Simulation summary

Within r2SCAN+rVV10 with HSE06 band edges, a fcc Al (100) contact on tetragonal NaMgAs (101), coincidence cell 3 (remark: this method failed a lab check: a barrier's change between two metals on one substrate) is found to have an electron barrier height of 0.971 eV and a hole barrier height of 0.784 eV.
Rh (111) on a TiO2 (001) (anatase structure) substrate was studied in r2SCAN+rVV10 with HSE06 band edges, where its electron barrier height equals 0.607 eV. As measured, Rh on TiO2 (rutile) has a Schottky barrier for electrons of 0.6 eV (n-type, in air).